Formula, Space group, System, Method, Calculated band gap [eV]
LuYO4 (010), "Cm, #8", 9.1 Å thick layer, r2SCAN+D3(BJ)-ATM, 3.11
molybdenum (Mo), -, "slab cut parallel to the (001) plane, ~8 Å thick, outermost Mo replaced by Fe", HSE12s, 0.00
NaIrS2 (10-10), "P-3m1, #164", 6.3 Å thick layer, DFT (r2SCAN), 0.33
AuBiO2, -, "slab cut parallel to the (001) plane, thickness t ≈ 12 Å (ordered-cell indices), Sb substitution at the outermost Bi sites", hybrid DFT (HSE06), 2.31
Tl2HgSnTe4, "I-42m, #121", -, DFT (r2SCAN), 0.45
HfTa2Nb2C5 (010), "C2/m, #12", 9.0 Å thick layer, r2SCAN+SOC, 0.00
Ru2PtNiAl4, R-3m, "(11-20) surface, 4.2 Å film", r2SCAN+rVV10, 0.00
ScRhAu2 (100), "I-4m2, #119", 4.0 Å thick layer, hybrid DFT (HSE06), 0.00
Mg3AuAg2 (101), "P4/mmm, #123", 9.3 Å thick layer, hybrid DFT (HSE06), 0.00
MnCrPt6, "P4/mmm, #123", -, PBEsol+DMFT, 0.00
NaCu3ZrTe2S2, Cmm2, -, DFT (r2SCAN), 1.65
Sc3RhAl3Sn2, -, "(10-10) film, about 12 Å thick (on the ordered crystal's own axes), with Lu for the outermost Sc", hybrid DFT (HSE06), 0.00